Computed values

[rVV10] trigonal WNbS3Te (P3m1, no. 156): formation energy from the elements = -0.8 eV per atom
[DFT-LDA] NiIn2 (Fm-3m): atomic volume = 18 Å³/atom
[N12] orthorhombic Bi2NbTaO10 (Amm2, no. 38): m_e* = 0.97 m_0
[r²SCAN+SOC] Sr2Ru2NiIrAs4 (C222), -2.4% biaxial strain in the (010) plane: near-Fermi-level density of states (DOS, window half-width ≈ 0.2 eV) = 0.476 states/eV per atom, energy difference ΔE with respect to the unstrained lattice = 11.34 meV/atom, average in-plane stress (σ_xx + σ_yy)/2 (tensile > 0) = -4.011 GPa
[PET-MAD-S 1.6 (machine-learned potential)] rhombohedral Cd2SeTe (R3m, no. 160): atomic volume = 32 Å³/atom
[HSE06 hybrid DFT] tetragonal GaAlAu2S4 (I-4, no. 82), cell parameters taken from Ag2AlGaS4: computed minimum direct energy gap = 1.457 eV
[SCAN+rVV10] In2Ga3P3Te3 (Pmm2) (remark: doubtful: it includes the strain energy of another functional's geometry): formation energy from the elements = -0.3 eV per atom
[DFT-LDA] L12 Fe3Ge, ε_[111] = -2%, uniaxial: net magnetic moment μ = 1.5 μ_B/atom; vs measured: unstrained Fe3Ge (cubic, Pm-3m): saturation moment per atom = 1.65 μB
[GGA-PBEsol] monoclinic TlKCs2F4 (Cm, no. 8): formation energy from the elements = -2.4 eV per atom
[GGA-PBEsol] tetragonal TaTiSi (P4/nmm, no. 129): atomic volume = 16 Å³/atom
[r2SCAN meta-GGA] tetragonal GaMg2CsSe4 (I-42m, no. 121): hole effective mass (harmonic mean over directions) = 0.803 m_0
[PET-OMAD-S (machine-learned potential)] tetragonal Ga2SeI4 (I4/mmm, no. 139): bulk modulus K = 18 GPa
[HSE06 hybrid DFT] rhombohedral NdCsO2 (R-3m, no. 166), 8 GPa: maximum spin magnetic moment on a single atom = 2.894 μB
[DFT-LDA] cubic Zn2Ni6N (Fm-3m, no. 225): near-Fermi-level density of states (DOS, window half-width ≈ 0.2 eV) = 0.664 states/eV per atom
[PET-OMat-S (machine-learned potential)] Hf4N (Pm-3m), -2.25% uniaxial strain along [001]: energy difference ΔE with respect to the unstrained lattice = 4.777 meV/atom, uniaxial stress (tension positive) = -3.816 GPa
[r2SCAN meta-GGA] trigonal SnLiRbCl6 (P312, no. 149), ε_biax = +1.6% in the (0001) plane (remark: without LO-TO splitting): top zone-centre optical mode = 314 cm⁻¹